Computed values

The reaction O-H* + Ru(tmm)(CO)3 → O-Ru(CO)3(tmm·H)* (Ru(tmm)(CO)3 = tricarbonyl(trimethylenemethane)ruthenium) at a full inhibitor layer of 1,3-dimethylimidazol-2-ylidene (bound by IMe + H* → C5H9N2*; 0.7 per nm²) on amorphous SiO2 with 4.1 OH per nm² (1.45 nm² cell) was studied in r²SCAN+rVV10 (remark: one patch of a glass that a learned potential made; the slab has a lower form), where its reacting H-C distance at the transition state equals 1.64 Å, its reacting Ru-O distance at the transition state equals 2.38 Å, its reacting O-H distance at the transition state equals 1.08 Å and its reacting Ru-C distance at the transition state equals 3.32 Å. The reaction N-H* + Ru(EtCp)2 → N-Ru(EtCp)* + EtCpH (Ru(EtCp)2 = bis(ethylcyclopentadienyl)ruthenium) at a full inhibitor layer of 1,2,4-triazole (bound by triazole + NH2* → C2H2N3* + NH3; 3.4 per nm²), less one molecule per cell, on a-Si3N4 slab terminated by NH2 (4.3 nm⁻²) and NH (4.3 nm⁻²) (1.16 nm² surface unit cell) was studied in r²SCAN+rVV10 (remark: one patch of a glass that a learned potential made; the slab has a lower form), where its reacting H-C distance at the transition state equals 1.31 Å, its reacting Ru-N distance at the transition state equals 2.25 Å, its reacting N-H distance at the transition state equals 1.37 Å, its reacting Ru-C distance at the transition state (shortest of 5) equals 2.17 Å and its reacting Ru-C distance at the transition state (longest of 5) equals 3.00 Å.